Computed values

formula & space group & system & theory & remark & top optical phonon [cm-1] \\
\hline
tetragonal LaTeF & P4/nmm & - & r2SCAN & without LO-TO splitting & 268 \\
cubic Zn$_{4}$PbGeO$_{8}$ & F$\bar{4}$3m & - & PBEsol & without LO-TO splitting & 677 \\
rhombohedral AgTaCl$_{6}$ & R$\bar{3}$ & at a pressure of 1 GPa & rev-vdW-DF2 & without LO-TO splitting & 374 \\
SrPtO3 & Cmcm & - & MACE-MPA-0 (machine-learned potential) & without LO-TO splitting & 531 \\
monoclinic Ba$_{2}$CN$_{2}$Br$_{2}$ & C2/m & biaxial ε$_{∥}$ = -1%, (001) plane & r2SCAN & without LO-TO splitting & 2005 \\
trigonal TiSnTe$_{4}$ & P3m1 & biaxial ε$_{∥}$ = -0.75%, (0001) plane & r2SCAN+rVV10 & without LO-TO splitting & 239 \\
hexagonal NaAuF$_{2}$ & P6$_{3}$/mmc & - & PBEsol & without LO-TO splitting & 365 \\
monoclinic calcium nitride (Ca$_{3}$N$_{2}$) & C2/m & - & r2SCAN & without LO-TO splitting & 542 \\
cubic molybdenum dinitride (MoN$_{2}$) & Fd$\bar{3}$m & - & r2SCAN & without LO-TO splitting & 1180 \\
tetragonal La$_{2}$PdZnAs$_{2}$O$_{2}$ & P$\bar{4}$m2 & - & HSE06 & without LO-TO splitting & 438 \\
ZrPtS2Se2 & C2/m & - & rVV10 & without LO-TO splitting & 302 \\
Bi2O2Se & I4/mmm & +3% biaxial strain in the (100) plane & r2SCAN & without LO-TO splitting & 421 \\
Mg2Cu3P & R-3m & - & r2SCAN & without LO-TO splitting & 328 \\
monoclinic Se$_{2}$Br & C2/m & - & r2SCAN+D3(BJ) & without LO-TO splitting & 259 \\
trigonal InGaTe & P3m1 & - & PBEsol & without LO-TO splitting & 137 \\
rhombohedral Cd$_{2}$AlBiO$_{6}$ & R3 & - & vdW-DF-cx & without LO-TO splitting & 614 \\
trigonal Hg$_{3}$Se$_{2}$Te & P3m1 & - & PBEsol & without LO-TO splitting & 170 \\
trigonal Sc$_{2}$AuGa$_{3}$ & P3m1 & - & MACE-MPA-0 (machine-learned potential) & without LO-TO splitting & 227 \\
rhombohedral magnesium selenide (MgSe) & R3m & - & PBEsol & without LO-TO splitting & 308 \\
AlBN2 & Cm & - & r2SCAN+rVV10 & without LO-TO splitting & 1136 \\
tetragonal CaZnGa$_{2}$Al & I$\bar{4}$m2 & - & BEEF-vdW & without LO-TO splitting & 259 \\
diyttrium carbide electride & R$\bar{3}$m & biaxial ε$_{∥}$ = +1.6%, (0001) plane & BEEF-vdW & without LO-TO splitting & 360 \\
Mg3CdO4 & P-43m & - & vdW-DF3-opt1 & without LO-TO splitting & 521 \\
tetragonal Na$_{2}$ZnOTe & P4/mmm & - & PBEsol & without LO-TO splitting & 451 \\
rhombohedral RuCuAl$_{4}$ & R$\bar{3}$m & - & MACE-MPA-0 (machine-learned potential) & without LO-TO splitting & 301 \\
Pd4Se & P-421c & -2% biaxial strain in the (001) plane & r2SCAN & without LO-TO splitting & 228 \\
orthorhombic BaSnZnSb$_{2}$ & Cmc2$_{1}$ & at a pressure of 3 GPa & r2SCAN & without LO-TO splitting & 162 \\
tetragonal ordered Mg$_{0.5}$Cd$_{0.5}$Sc$_{4}$Zr & I4/mmm & +1.6% (110) biaxial strain, out-of-plane dimension fixed & PBEsol & without LO-TO splitting & 247 \\
trigonal Ni$_{2}$Ga$_{2}$Sn & P$\bar{3}$m1 & - & PBEsol & without LO-TO splitting & 267 \\
orthorhombic BaCd$_{3}$Te$_{4}$ & Cmmm & - & PET-MAD-S 1.6 (machine-learned potential) & without LO-TO splitting & 145 \\
rhombohedral potassium hexafluoroplatinate(V) (KPtF$_{6}$) & R$\bar{3}$ & - & SevenNet-l3i5 (machine-learned potential) & without LO-TO splitting & 553 \\
rhombohedral ordered MgS$_{0.5}$Te$_{0.5}$ & R$\bar{3}$m & - & PET-OMAD-S (machine-learned potential) & without LO-TO splitting & 316 \\